| crystal | symmetry | theory | elastic constant C44 [GPa] | Poisson's ratio (Voigt–Reuss–Hill average) | longitudinal acoustic velocity (polycrystalline average) [km s⁻¹] | transverse sound velocity v_t of the polycrystalline aggregate [km s⁻¹] | Debye temperature (elastic) [K] |
|---|---|---|---|---|---|---|---|
| Mg2Ge3O8 | P6_3mc | SevenNet-l3i5 (machine-learned potential) | 49.86 | 0.296 | 7.107 | 3.826 | 577.3 |